## I4₁/amd TiO₂(101)/P3̄m1 HfS₂(0001) stack
r²SCAN+rVV10 with HSE06 band edges results
valence offset (film less substrate): -1.58 eV
conduction offset (film less substrate): 0.163 eV

## R3̄c Al₂O₃(0001)/F4̄3m GaAs(111)B stack
r²SCAN+rVV10 with HSE06 band edges results
valence offset (film less substrate): -2.91 eV
conduction offset (film less substrate): 3.99 eV
lab value: the interface of GaAs with Al2O3: valence band offset 3.67 eV (GaAs's edge is the higher, film, HR-XPS core-level), conduction band offset 2.09 eV (Al2O3's edge is the higher, (100) face, ALD film on S-passivated n-GaAs, XPS and energy loss)

## Fm3̄m AgBr(100)/P4/nmm LaSF(001) stack
r²SCAN+rVV10 with HSE06 band edges results
valence offset (film less substrate): 0.719 eV
conduction offset (film less substrate): 0.310 eV

## Fm-3m Li2O(111) on P63/mmc CuAlO2(10-10)
r²SCAN+rVV10 with HSE06 band edges results
valence offset (film less substrate): 0.944 eV
conduction offset (film less substrate): 4.11 eV

## Fd3̄m ZnAl₂S₄(110)/Fd3̄m Y₂Ti₂O₇(110) stack
r²SCAN+rVV10 with HSE06 band edges results
valence offset (film less substrate): 0.720 eV
conduction offset (film less substrate): -0.369 eV

## Cc Cu₂SiSe₃(010)/C222₁ BaNb₂O₆(010) stack
r²SCAN+rVV10 with HSE06 band edges results
valence offset (film less substrate): 3.61 eV
conduction offset (film less substrate): 0.686 eV

## Fm3̄m KF(100)/Fm3̄m CaF₂(110) stack, coincidence cell 2
r²SCAN+rVV10 with HSE06 band edges results
valence offset (film less substrate): 0.733 eV
conduction offset (film less substrate): -0.360 eV

## Fm3̄m CsF(100)/I4̄ Cu₂ZnGeTe₄(001) stack
r²SCAN+rVV10 with HSE06 band edges results
valence offset (film less substrate): -4.04 eV
conduction offset (film less substrate): 2.92 eV

## I4/mmm Ba2SnO4(001) on I4/mmm CaO2(001)
r²SCAN+rVV10 with HSE06 band edges results
valence offset (film less substrate): 1.05 eV
conduction offset (film less substrate): 0.366 eV

## Pm3̄m KMgF₃(110)/P6̄2m CaP(101̄0) stack
r²SCAN+rVV10 with HSE06 band edges results
valence offset (film less substrate): -6.82 eV
conduction offset (film less substrate): 1.95 eV

## I4₁/a SrMoO₄(001)/F4̄3m SiGe(110) stack
r²SCAN+rVV10 with HSE06 band edges results
valence offset (film less substrate): -4.13 eV
conduction offset (film less substrate): 0.0449 eV

## Pm3̄m Na₃OCl(100)/P4₂/mnm TiO₂(100) stack
r²SCAN+rVV10 with HSE06 band edges results
valence offset (film less substrate): 0.704 eV
conduction offset (film less substrate): 0.991 eV

## P-4m2 AlGaAs2(100) [zincblende (110)] on P21/c Ba3As14(010), fit 2
r²SCAN+rVV10 with HSE06 band edges results
valence offset (film less substrate): 0.701 eV
conduction offset (film less substrate): 0.693 eV

## F4̄3m SiGe(110)/R3̄ CaSnO₃(101̄4) stack
r²SCAN+rVV10 with HSE06 band edges results
valence offset (film less substrate): 3.85 eV
conduction offset (film less substrate): 0.0523 eV

## P63mc CdS(10-10) on P-4m2 CdZnTe2(100) [zincblende (110)]
r²SCAN+rVV10 with HSE06 band edges results
valence offset (film less substrate): -1.06 eV
conduction offset (film less substrate): -0.396 eV

## Fm3̄m NiO(100)/P6₃/mmc CuAlO₂(101̄0) stack
r²SCAN+rVV10 with HSE06 band edges results
valence offset (film less substrate): 0.565 eV
conduction offset (film less substrate): 1.69 eV